Simulation summary

Calculations on AgAlTe2 (Pmn21) (at 300 K) with r²SCAN+rVV10 yield a third- to second-order force ratio F3/F2 in percent at classical thermal displacements of 22, a percent 4-phonon contribution to τ⁻¹ of heat-carrying phonons of 32 and an off-diagonal contribution to lattice thermal conductivity in percent of 7.

With r²SCAN, we obtain for Ba3ZrSn2O9 (P-3m1) a phonon contribution to the Helmholtz free energy (T = 50 K) of 54 meV atom⁻¹, a phonon contribution to the Helmholtz free energy (T = 100 K) of 52 meV atom⁻¹, a phonon contribution to the Helmholtz free energy (T = 200 K) of 40 meV atom⁻¹, a phonon contribution to the Helmholtz free energy (T = 298 K) of 20 meV atom⁻¹, a phonon contribution to the Helmholtz free energy (T = 600 K) of -82 meV atom⁻¹ and a phonon contribution to the Helmholtz free energy (T = 1000 K) of -273 meV atom⁻¹.